- MgO$_{2}$Zn [No. 156], -1% [0001] uniaxial strain: GGA-PBEsol a 3.275 Å, unit-cell edge length c 15.26 Å, calculated density 4.274 g/cm³, mean nearest-neighbor separation 1.972 Å, minimum first-shell coordination distance d$_{min}$ of Mg 1.961 Å, longest Mg–neighbour distance in the first coordination sphere 1.987 Å
- AgCuIn$_{2}$ [No. 47]: GGA-PBEsol a 3.022 Å, lattice parameter b 3.715 Å, unit-cell edge length c 6.535 Å, calculated density 9.077 g/cm³, mean nearest-neighbor separation 2.870 Å